First-principles data

With r2SCAN+rVV10, we obtain for N2O/InP(110), clean surface (coverage 0.68 per nm², reacted: split into N2 (unbound) and O (on P), 1 N-O bond opened) (remark: this method missed its lab check; other products may be lower) an adsorption energy of the reacted state relative to the gas-phase molecule (negative if exothermic) of -2.39 eV.

With r2SCAN+rVV10, we obtain for H2Se bound to hydroxylated monoclinic ZrO2(-111), areal density of bridging OH 4.5/nm² (coverage 0.75 per nm², reacted: split into SeH (on Zr) and H (on O), 1 Se-H bond opened) (remark: not checked against measurements; other products may be lower) an adsorption energy of the reacted state relative to the gas-phase molecule (negative if exothermic) of -1.31 eV.

Calculations on H2S on the fluorinated (0001) surface of wurtzite ZnO, bridging F density 5.6 nm⁻² (coverage 0.92 per nm², reacted: split into SH (on Zn) and H (on F), 1 S-H bond opened) with rev-vdW-DF2//r2SCAN+rVV10 (remark: not checked against measurements; the slab has an unscreened polarization field; other products may be lower) yield an adsorption energy of the reacted state relative to the gas-phase molecule (negative if exothermic) of -0.94 eV.

Calculations on MoF6/hydroxylated anatase TiO2(001), terminal OH density 4.7 nm⁻² (coverage 0.78 per nm², reacted: split into MoOF5 (with O from the surface, on Ti) and F (on Ti), 1 Mo-F bond opened) with rev-vdW-DF2//r2SCAN+rVV10 (remark: not checked against measurements; the real surface's reconstruction is left out; other products may be lower) yield an adsorption energy of the reacted state relative to the gas-phase molecule (negative if exothermic) of -1.70 eV.

Calculations on O3 on a-Si3N4 with 4.3 NH2 and 4.3 NH per nm² (coverage 0.86 per nm², reacted: split into O2 (unbound) and O (on Si), 1 O-O bond opened) with ωB97M-V//r2SCAN+rVV10 (remark: not checked against measurements; one small patch, and a learned potential made the glass; the surface is metastable, as it has a lower form; other products may be lower) yield an adsorption energy of the reacted state relative to the gas-phase molecule (negative if exothermic) of -1.11 eV.

Calculations on atomic N adsorbed on Si0.5Ge0.5(100)-(2×1), with one H on each dimer atom (coverage 0.82 per nm², reacted: NH (with H from the surface, on Si)) with rev-vdW-DF2//r2SCAN+rVV10 (remark: not checked against measurements; one random arrangement of the alloy; other products may be lower) yield an adsorption energy of the reacted state relative to the gas-phase molecule (negative if exothermic) of -4.81 eV.

With r2SCAN+rVV10, we obtain for SiHCl3 adsorbed on dried amorphous SiO2, with strained, exposed Si and 1.4 free OH per nm² (coverage 0.69 per nm², reacted: split into SiCl3 (on O) and H (on Si), 1 Si-H bond opened) (remark: this method missed its lab check; one small patch, and a learned potential made the glass; the surface is metastable, as it has a lower form; other products may be lower) an adsorption energy of the reacted state relative to the gas-phase molecule (negative if exothermic) of -1.85 eV.

Calculations on WF6/RuAl(110), clean surface (coverage 1.00 per nm², reacted: split into WF4 (on Al and Ru) and 2 × F (on Al and Ru), 2 W-F bonds opened) with rev-vdW-DF2 (remark: the same calculation in r2SCAN+rVV10 missed its lab check; other products may be lower) yield an adsorption energy of the reacted state relative to the gas-phase molecule (negative if exothermic) of -2.34 eV.